Computed values

formula  symmetry  case  theory  remark  distance from the Ir atom to its nearest neighbour, As (charge 0) [Å]  displacement of the Ir atom from the lattice site (charge 0) [Å]  distance from the Ir atom to its nearest neighbour, As (charge -1) [Å]  displacement of the Ir atom from the lattice site (charge -1) [Å]
CuAu-ordered GaAlAs2  P-4m2  iridium substitutional on gallium (IrGa), alloy with ordered site occupancies  r2SCAN meta-GGA  this charge state isn't settled  2.41  0.01  2.43  0.02